First-principles data

[a mean-field microkinetic model on optB88-vdW//rev-vdW-DF2 (worse than guessing on published processes)] thermal atomic layer deposition of rhodium on Rh(111) with Rh(acac)(CO)2 followed by O2 and then CH3OH, doses: 10 Pa for 2 s then 100 Pa for 10 s then 100 Pa for 10 s, with 5 s purges, acac: acetylacetonate (remark: this model missed its lab check; depends on steps whose barriers are unknown; the model has no sink for the precursor's carbon, so any that stays limits growth; self-limited growth, with solid C favoured): net Rh growth per cycle at 100 °C = 1.2 atoms/nm²